With r2SCAN, we obtain for a periodically ordered alloy containing 1 Y_Cu per 16 Cu lattice sites in Cu (copper) (Fm-3m, no. 225) (neutral Cu15Y cell of symmetry Im-3m, in tension along [110], other stresses relaxed) a [001] lateral strain at a longitudinal tensile strain of 1% of -0.9 %, a [001] lateral strain at a longitudinal tensile strain of 2.5% of -2.3 %, a [001] lateral strain at a longitudinal tensile strain of 3.8% of -3.5 %, a [001] lateral strain at a longitudinal tensile strain of 4.4% of -4.1 %, a [001] lateral strain at a longitudinal tensile strain of 5% of -4.8 % and a [001] lateral strain at a longitudinal tensile strain of 5.8% of -5.7 %.